Calculated properties

* C replacing Si at the coincidence heterointerface of CoSi(001) in the B20 structure and the Ti-terminated (111) face of TiN, substitutional solute on the Si sublattice at 1.2 Å from the interfacial plane, 1.15 nm² per solute, 6:15 supercell matching, rotation 0°, in-plane strain in TiN of 1.5% and -2.4%: r²SCAN (remark: not checked against measurements; an idealized interface, with no sites tried inside the TiN; may not be fully relaxed; the host has moments that may be an artifact; the interface was relaxed in a higher electronic state) solute binding energy relative to a substitutional site in bulk CoSi, negative if bound -2.10 eV